We ran r2SCAN+rVV10 on the reaction N-GaEt2* + N2H4 → N-GaEt(NHNH2)* + C2H6 (co-reactant's ligand exchange; following N-H* + GaEt3 → N-GaEt2* + C2H6; the grafted Ga is bonded to one N and one NH2 of the surface) on β-Si3N4(0001) surface with 6.0 NH2/nm² and 6.0 NH/nm² (periodic cell with a 1.50 nm² cross section) and found that its zero-point correction to the activation barrier (from the adsorbed state) is -0.16 eV, its zero-point correction to the transition-state energy (relative to the separated reactants) is -0.13 eV, its zero-point correction to the adsorption energy before reaction is 0.03 eV and its zero-point correction to the reaction energy (from the separated reactants to the separated products) is 0.01 eV.
We ran LDA on r2SCAN+rVV10 geometries on an orthorhombic (Pca2_1) ZrO2(001) ferroelectric capacitor with W(110) electrodes at zero bias (8 cation planes thick, bcc W strained to fit the film, abrupt single-domain model, polarization counted from cubic fluorite, with 1/2 O removed and 1/2 F added for each outermost cation at its top interface) (remark: not checked against measurements; such voltages were far off in lab checks, mostly with the wrong sign) and found that its built-in voltage (top electron barrier minus bottom, at zero displacement field) is -0.25 V.
We ran DD-r2SCAN on the N(Ge)-V(Ge) associate in diamond-cubic Ge (minimum-energy configuration at every charge state) (remark: the spin is unsure) and found that its lowest principal value of the elastic dipole (positive if it expands the crystal) (charge -1, Fermi level at the valence band top) is -21.6 eV, its middle principal value of the elastic dipole (positive if it expands the crystal) (charge -1, Fermi level at the valence band top) is -21.6 eV and its highest principal value of the elastic dipole (positive if it expands the crystal) (charge -1, Fermi level at the valence band top) is -2.1 eV.
When the etch step (*O)SiF3 + HF(g) + H2O(g) → *OH + H2O(g) + SiF4(g) (HF breaking the last Si-O back bond, with H2O as the proton's relay; once the site has reacted with 2 HF) on amorphous SiO2 with a surface concentration of 1.4 free –OH sites/nm² (reaction site: Si, initial bonds to F: 1.56, 1.57 and 1.58 Å, to O: 1.59 Å, bond broken: 1.59 Å, cell area: 1.45 nm²) is calculated with HSE06-D3(BJ)//r2SCAN+rVV10 with a ωB97M-V cluster correction (remark: not checked against measurements; one patch of a glass that a learned potential made; one site of one small amorphous model; the surface is metastable, as it has a lower form), the co-adsorption energy of both molecules before reaction (negative if bound) is -1.20 eV, the reaction energy (from the separated reactants to the separated products) is 0.04 eV, the reaction energy (from the separated reactants to the adsorbed products, before desorption) is -1.09 eV and the desorption energy of both gaseous products is 1.14 eV.
We ran HSE06 ΔSCF on r2SCAN+rVV10 geometries on a C atom (in C4H10O2Sb; bonded to 2 H, O and C; one of 2 alike) of the adsorbed product of the step O-H* + Sb(OEt)3 → O-Sb(OEt)2* + EtOH on hydroxylated α-Al2O3(0001) surface with 15.3 bridging OH groups per nm² (θ = 0.73 nm⁻²) (remark: its lab check passed, but had no case like this; the product may have lower forms; less sure, as electrons probably drifted into a level that the hole pulls down) and found that its core-level C 1s binding energy (from the vacuum level of the adsorbate-free surface, calibrated to one measured line) is 290.44 eV.
When a C atom (in C5H7O2; bonded to H and 2 C, and to C of the surface) of reacted acetylacetone (enol) (split into C5H7O2 (on C) and H (on C)) on bare diamond(100), with symmetric dimers (2×1) (coverage 0.99 per nm²) is calculated with HSE06 ΔSCF on r2SCAN+rVV10 geometries (remark: not checked against measurements; other products may be lower), the core-level C 1s binding-energy shift (relative to C bonded to H and 2 C in gaseous Hacac) is 0.33 eV.
We ran rev-vdW-DF2 on the nitrogen atom adsorbed on the Al/Rh termination of RhAl(110) (N at its most stable site, 1.3 atoms/nm²) and found that its height of N above the clean surface's top atoms is 0.69 Å, its distance from N to the nearest Al is 1.82 Å, its distance from N to the nearest Rh is 2.26 Å and its Bader charge of N is -1.65 e.
We ran rev-vdW-DF2 on the reaction Co(acac)2(g) + 5 SiH2Cl2(g) → CoSi2(s) + 3 SiCl2(g) + 3 C2H2(g) + 4 CO(g) + 7 H2(g) + 4 HCl(g) (acac: acetylacetonate) (remark: this method missed its lab check, putting depositions too far uphill) and found that its electronic reaction energy is 18.70 eV, its reaction free energy with each gas at 1 bar (200 °C) is 6.88 eV, its reaction free energy with each gas at 1 bar (300 °C) is 4.77 eV and its reaction free energy with each gas at 1 bar (400 °C) is 2.66 eV.
We ran DD-PBE0 on HSE06 geometries on the Ga(Hf)-Ta(Hf) associate in ordered Hf0.5Zr0.5O2 (space group No. 7) (polar orthorhombic phase, Hf and Zr in alternate (001) planes, charge +1, spin 1/2, about C1 symmetry, nucleus: Zr with 7 O at 2.01 to 2.35 Å, 2.35 Å from the atom with the most spin) (remark: a lower, rearranged state exists) and found that its quadrupole coupling eQVzz/h of ⁹¹Zr is -46.1 MHz and its net spin on the atom (in its Voronoi cell) is -0.008 electrons.
We ran HSE06 on a Si dangling bond (backed by three C) with Sb in place of the Si near the interface of nitrided SiO2 on the polar faces of 4H-SiC (depth 0.7 Å into 4H-SiC measured from interface 1, the (0001) Si face of 4H-SiC facing nitrided SiO2) (remark: one site in one model; this method missed its lab check) and found that its transition level above valence band of 4H-SiC (+1/0) is 0.02 eV.
We ran r2SCAN molecular dynamics on the recoil ejection of Cl from the surface of initially bare monoclinic ZrO2(-111), then modified (O replaced by 2 Cl: 0.8 per nm²) (kick along the outward normal to the Cl atom, which has 2 Cl-Zr bonds to the surface and lies 0.16 Å below the highest atom, 1.33 nm² cell at 0 K, one trajectory after a recoil of 6.208 eV) and found that its kinetic energy of the Cl along the normal (at 9.18 fs) is 5.59 eV, its kinetic energy of the Cl along the normal (at 19.38 fs) is 4.52 eV, its kinetic energy of the Cl along the normal (at 28.8 fs) is 3.71 eV, its kinetic energy of the Cl along the normal (at 41.38 fs) is 2.93 eV, its kinetic energy of the Cl along the normal (at 55.44 fs) is 2.35 eV and its kinetic energy of the Cl along the normal (at 68.3 fs) is 1.99 eV.
We ran optB88-vdW//rev-vdW-DF2 on Co(NO) on Al/Co-terminated CoAl(110) with 11.0 preadsorbed O atoms/nm² (simulation cell of 0.91 nm² in the surface plane) (remark: the same calculation in rev-vdW-DF2 missed its lab check on clean surfaces) and found that its formation energy (against Co(s), NH3(g), H2O(g) and H2(g)) is 2.55 eV.
When diffusion of the pair of substitutional Al and a vacancy on Si sites in bulk fluorite NiSi2 is calculated with r2SCAN (remark: not checked against measurements), the migration barrier is 1.44 eV.
When randomly placed Zr atoms on Al sites in CuAl2 (space group I4/mcm) (11.9 per 100 lattice sites, or 18% of the Al sites) is calculated with r2SCAN on PBEsol geometries (remark: many defects may have changed form on relaxing), the density of states at the Fermi level is 0.38 states/(eV atom).
We ran r2SCAN on an Al vacancy near the interface of Al2O3 on Al0.25Ga0.75N(0001) (0.8 Å into the Al0.25Ga0.75N from interface 1, the Ga face, (0001), of Al0.25Ga0.75N against Al2O3, at a site bonded to 3 N + 1 O) (remark: one site in one model; a metastable level in HSE06; includes a wider rearrangement of the stack; not converged with the cell's size; a broken-symmetry spin state; the same calculation in HSE06 missed its lab check) and found that its transition level above valence band of Al0.25Ga0.75N (+1/0) is 1.69 eV.
We ran harmonic transition-state theory on r2SCAN+rVV10//rev-vdW-DF2 on the decomposition SiI2OH* → SiI2* + OH* on MoSi2(110) (tetragonal, Mo/Si-terminated) (remark: the same calculation in rev-vdW-DF2 missed its lab check on barriers) and found that its log10 of the forward rate constant in s⁻¹ (200 °C) is 0.6, its log10 of the forward rate constant in s⁻¹ (300 °C) is 2.6, its log10 of the forward rate constant in s⁻¹ (400 °C) is 3.9 and its log10 of the backward rate constant in s⁻¹ (300 °C, per site at unit coverages) is 8.9.